crystal, system, theory, remark, result
reaction Ir(hfac)* + O* → Ir* + CF3C(O)2CHC(CF3)O* on Ir(211), hfac: hexafluoroacetylacetonate, harmonic transition-state theory on optB88-vdW//rev-vdW-DF2, "the same calculation in rev-vdW-DF2 missed its lab check on barriers; the barrier may be too low, as DFT didn't follow the whole path; a much lower path may exist", "log10 of the forward rate constant in s⁻¹ (200 °C, per site at unit coverages) -8.7; log10 of the forward rate constant in s⁻¹ (300 °C, per site at unit coverages) -5.0; log10 of the forward rate constant in s⁻¹ (400 °C, per site at unit coverages) -2.5; log10 of the backward rate constant in s⁻¹ (300 °C, per site at unit coverages) 4.5"
reaction Ru(hfac)2* + O* → Ru(CF3C(O)CC(CF3)O)(hfac)* + OH* on Ru(0001), hfac: hexafluoroacetylacetonate, harmonic transition-state theory on rev-vdW-DF2, this method missed its lab check on barriers, "log10 of the forward rate constant in s⁻¹ (200 °C, per site at unit coverages) -7.1; log10 of the forward rate constant in s⁻¹ (300 °C, per site at unit coverages) -3.5; log10 of the forward rate constant in s⁻¹ (400 °C, per site at unit coverages) -1.0; log10 of the backward rate constant in s⁻¹ (300 °C, per site at unit coverages) 2.8"
reaction Al(hfac)(CH3)* → Al(hfac)* + CH3* on Rh(111), hfac: hexafluoroacetylacetonate, harmonic transition-state theory on r2SCAN+rVV10//rev-vdW-DF2, the same calculation in rev-vdW-DF2 missed its lab check on barriers; the slab's lower magnetic state isn't used, "log10 of the forward rate constant in s⁻¹ (200 °C) 4.9; log10 of the forward rate constant in s⁻¹ (300 °C) 6.2; log10 of the forward rate constant in s⁻¹ (400 °C) 7.0; log10 of the backward rate constant in s⁻¹ (300 °C, per site at unit coverages) 10.3"
dissociation of adsorbed N2H4 into 2 adsorbed NH2 on Mo(110) at a F precoverage of 7.1 nm⁻², slab area 1.12 × 10⁻¹⁴ cm² per cell, harmonic transition-state theory on r2SCAN+rVV10//rev-vdW-DF2, "the same calculation in rev-vdW-DF2 missed its lab check on clean surfaces' barriers; the layer rearranges into a higher form than its reference, and a lower one may exist", "log10 of the forward rate constant in s⁻¹ (200 °C) 8.3; log10 of the forward rate constant in s⁻¹ (300 °C) 9.3; log10 of the forward rate constant in s⁻¹ (400 °C) 10.0; log10 of the backward rate constant in s⁻¹ (300 °C, per site at unit coverages) -11.2"